Calculated properties

- a-SiO₂ surface at a coverage of 4.1 OH/nm², band of the wag of CH2 bonded to two C (one mode per cell) at the reacting site before the step O-H* + O-Si(nPr)Cl2* → (O)2Si(nPr)Cl* + HCl (earlier: Si(nPr)Cl3 binds at O-H and loses Cl as HCl), A_cell = 1.5 nm²: rev-vdW-DF2 (remark: not checked against measurements; one small patch, and a learned potential made the glass) infrared intensity (per cell, field normal to the surface) 0.2 km/mol